When rhombohedral AlAu$_{4}$O$_{2}$ (space group R$\bar{3}$m) is calculated with r²SCAN, the net magnetic moment is 0.00 μB per atom.
When Ta6Ru6AsTe23 (space group Cm) is calculated with r²SCAN, the density is 7.97 g/cm³, the energy above competing phases is 19 meV/atom, the cohesive energy is 4.30 eV/atom and the states at Fermi level is 0.19 per eV per atom.
We ran r²SCAN on AlAsO4 (space group C2221) and found that its bulk modulus is 15 GPa. As measured, AlAsO4 (trigonal, P3121) has a bulk modulus of 36 GPa.
We ran r²SCAN on orthorhombic NiPt$_{2}$V (100) (space group Pmmn) (non-spin-polarized) and found that its surface energy is 2.11 J/m².